First-principles data

r2SCAN+rVV10 run on hydroxylated HfO2 (monoclinic) (001), 7.6 bridging OH/nm^2, reaction O-H* + O-Hf(NMe2)3* → (O)2Hf(NMe2)2* + HNMe2 (later ligand exchange; following O-H* + Hf(NMe2)4 → O-Hf(NMe2)3* + HNMe2; the grafted Hf is bonded to two O and one OH of the surface), surface cell area 1.06 nm² finished: ZPVE correction to the activation barrier = -0.13 eV, zero-point energy correction to the reaction energy to the separated products = -0.04 eV
PBEsol ΔSCF on r2SCAN+rVV10 geometries run on OH-terminated α-cristobalite SiO2(101) bearing 4.9 single Si–OH groups per square nanometer, O atom (in C5MoO5; bonded to C) of the adsorbed product of the step Mo(CO)6 → Mo(CO)5* + CO, surface coverage 0.61 nm⁻² (remark: its lab check passed, but had no case like this; the product may have lower forms) finished: binding energy Eb of the oxygen 1s level with respect to the vacuum level of the surface without adsorbates (calibrated to one measured line) = 538.04 eV, O 1s chemical shift referenced to the substrate's own O 1s line = 0.10 eV
r²SCAN run on 2H-aluminum nitride, iridium-on-aluminum substitution, in the q = +2 charge state finished: Ir–N distance to the 3 nearest N neighbors = 1.93 angstrom, Ir–N bond-stretching force constant (3 nearest N neighbours) = 15.5 eV/Å², d(Ir–N) for the 4th nearest N atom = 2.04 angstrom, k_stretch(Ir–N) for the 4th nearest N = 9.1 eV/Å²
r²SCAN run on amorphous oxide of In and Zn in the atomic ratio 1:1, In atom (with a share of the trapped electrons; neighbours O at 2.08, 2.14 and 2.23 Å; nearest metal In at 2.83 Å; 1.76 Å from the defect) at an O vacancy (charge 0; the missing O was bonded to 3 In; nearest metals In at 1.8 Å, In at 1.9 Å, In at 2.7 Å, Zn at 3.0 Å and Zn at 3.3 Å) (remark: not checked against measurements; a learned potential made the glass; with the core hole its sign may differ) finished: initial-state ΔBE(In 1s) vs. the In mean in the defect-free film = 0.56 eV, ΔEB(In 1s, initial state) with respect to the same site in the defect-free cell = 0.33 eV
LC-ωPBE-D3(BJ)/SMD//B3LYP-D4 run on F⁻ attack on SiH(OH)2–OSiH3 (molecular model of hydrogen silsesquioxane) in water with cleavage of the Si–O bond, plus 3 explicit H2O, etchant conc. 1 M, proceeding associatively (remark: this method missed its lab check) finished: Δ‡G at 25 °C (greatest increase from the reactants or any preceding local minimum) = 62.9 kJ mol⁻¹, log10(k_Eyring/s⁻¹) per bond at 25 °C with 1 mol/L etchant = 1.8
r²SCAN run on amorphous In2O3, In atom (bonded to 5 O; 2.58 Å from the defect) at interstitial H (charge +1; as a hydroxyl; nearest metals In at 2.6 Å, In at 2.6 Å, In at 2.9 Å, In at 3.0 Å and In at 3.2 Å) (remark: such values missed their lab check, which had only other elements; a learned potential made the glass) finished: nuclear quadrupole interaction constant C_Q(¹¹⁵In) = 165 MHz, asymmetry ηQ of the quadrupole coupling tensor = 0.81
rev-vdW-DF2 run on CH3CCH3(a) → CH3CCH2(a) + H(a) on the W(110) facet finished: C-H bond length in the transition state (breaking bond) = 1.36 angstrom, modulus of the imaginary harmonic frequency of the transition structure on a rigid slab = 590 cm^-1, net Bader charge on the adsorbate in the activated complex = -0.90 e, ΔE_ZPE‡ for the forward reaction = -0.08 eV
HISS run on oxygen vacancy (V_O) close to the interface between amorphous HfO2 and amorphous InGaZnO4, 2.0 Å into the amorphous InGaZnO4 from interface 2, total charge +1, reaction: H in the O vacancy → the vacancy + H on a nearby anion (remark: one path at one site in one model; the reactants have a lower arrangement; not checked against measurements) finished: ETS − EIS = 1.34 eV, reaction energy ΔEr (EFS − EIS) = -0.29 eV
DD-r2SCAN run on monoclinic gallium(III) oxide, arsenic-on-oxygen substitution, on O bonded to 3 Ga at 1.91 Å on average, magnetization 1 μB per cell at charge 0 and 0 μB per cell at charge -1 (remark: one charge is never the lowest (negative U); the host also self-traps holes; such values missed their lab check) finished: photoluminescence linewidth at 0 K for recombination of a valence-band hole with the defect in charge state -1 = 0.48 eV
PBEsol run on β-Si3N4(0001) with 6.0 NH2 and 6.0 NH per nm², band of the N-H stretch of weakly hydrogen-bonded NH bonded to two Si (one mode per cell) at the reacting site after the step N-MoF5* + N2H4 → N-MoF4(NHNH2)* + HF (earlier: MoF6 binds at N-H and loses F as HF; one surface proton had also moved), 1.5 nm² cell (remark: not checked against measurements; the product may have lower forms) finished: IR band intensity per simulation cell (electric field along the surface normal) = 10 km/mol
optB88-vdW//rev-vdW-DF2 run on splitting of surface-bound BC into surface-bound B and C atoms on (10-12)-oriented, Si-terminated NbSi2 (remark: the same calculation in rev-vdW-DF2 missed its lab check; the saddle has no imaginary mode on a rigid slab; the surface itself rearranges; the barrier may be too low, as DFT didn't follow the whole path) finished: ETS − EIS, with the adsorbed reactant as initial state = 1.31 eV
transition-state theory on HSE06-D3(BJ)//r2SCAN+rVV10 run on hydroxylated monoclinic ZrO2(-111), with 4.5 bridging OH per nm², carrying the product of O-H* + Ru(EtCp)2 → O-Ru(EtCp)* + EtCpH, reaction Ru(EtCp)* + H2 → RuH(EtCp)* + H* (with that H on an atom that held the fragment), A = 1.33 nm², P = 10 Pa (remark: not checked against measurements; the precursor's own reaction is doubtful; the product can fall back, so it assumes a further step that takes 1 s) finished: log10 of the net rate per site in s⁻¹ at 150 °C, for this reaction in the absence of competing ones = -12.2, log10 of the net rate per site in s⁻¹ at 250 °C, for this reaction in the absence of competing ones = -11.9, log10 of the net rate per site in s⁻¹ at 350 °C, for this reaction in the absence of competing ones = -11.7, log10 of the net rate per site in s⁻¹ at 450 °C, for this reaction in the absence of competing ones = -11.5
r2SCAN+rVV10//rev-vdW-DF2 run on adsorbed layer of CHC on Si-terminated C54-TiSi2(111), 1.36 nm² surface supercell (remark: not checked against measurements) finished: ΔEf per adsorbate at 0.7 nm^-2 vs. CH4(g) and H2(g), mean = 3.32 eV, ΔEf per adsorbate at 2.9 nm^-2 vs. CH4(g) and H2(g), mean = 3.30 eV
HSE06 on r2SCAN+rVV10 geometries run on non-polar Pbcn phase of HfO2 with 3.12% of the cations replaced by Ba and 1.56% of the O sites vacant for charge compensation, fully relaxed, single Hf31BaO63 SQS (remark: not checked against measurements) finished: shift of the highest occupied level from its position in the polar Pca2_1 phase, using anion alignment = -0.27 eV, conduction band edge relative to that of the polar Pca21 phase, with levels aligned at the anions = -0.23 eV
HSE06-D3(BJ)//r2SCAN+rVV10 run on silicon (100)-(2×1) surface in which every dimer carries one OH group and one hydrogen atom (OH always on the same side of the row), reaction MoO2Cl2 → MoOCl2(H)* + O* (in which the surface's Si-Si bond parts, with what it took from the surface in brackets), 1.18 nm² surface unit cell (remark: r2SCAN+rVV10 missed its lab check on barriers) finished: activation barrier relative to the adsorbed state = 1.13 eV, TS energy relative to separated reactants = 0.08 eV
r²SCAN run on niobium (space group Im-3m, cubic), C in an interstitial site at the coherent twin boundary with (112) twin plane, after a lateral shift from the ideal structure (remark: not checked against measurements; may be too low, as whole planes slid; may not be converged with the cell's size) finished: segregation energy at the lowest-energy site in the fault (negative = bound) = 0.007 eV